{"compound": "hexagonal Y₆CrSb₂", "space_group": "#189", "method": "r2SCAN+rVV10", "electric field gradient Vzz at Cr [×10²¹ V/m²]": 3.29, "EFG asymmetry parameter η at the Cr site": 0.00, "magnitude of CQ(Cr) [MHz]": 11.9, "highest-frequency Cr NQR line [MHz]": 5.97, "electric field gradient Vzz at Sb [×10²¹ V/m²]": -0.02}
{"compound": "VNi4Ga3", "space_group": "P4/mmm", "method": "DFT-r2SCAN", "electric field gradient Vzz at V [×10²¹ V/m²]": 1.86, "EFG asymmetry parameter η at the V site": 0.00, "magnitude of CQ(V) [MHz]": 2.34, "highest-frequency V NQR line [MHz]": 0.502}
{"compound": "orthorhombic Ba₃ThS₇", "space_group": "#44", "method": "r2SCAN+rVV10", "electric field gradient Vzz at Th [×10²¹ V/m²]": -13.2, "EFG asymmetry parameter η at the Th site": 0.79, "magnitude of CQ(Th) [MHz]": 994, "highest-frequency Th NQR line [MHz]": 272}
{"compound": "tetragonal Zr₂TiPt₄Sb₄", "space_group": "#121", "method": "DFT-r2SCAN", "electric field gradient Vzz at Zr [×10²¹ V/m²]": -0.79, "EFG asymmetry parameter η at the Zr site": 0.00, "magnitude of CQ(Zr) [MHz]": 3.37, "highest-frequency Zr NQR line [MHz]": 1.01, "electric field gradient Vzz at Ti [×10²¹ V/m²]": -1.08, "EFG asymmetry parameter η at the Ti site": 0.00}